DFT results

Pb3Hg3SeTe4S in Cm | MS0 | calculated bandgap: 0.5 eV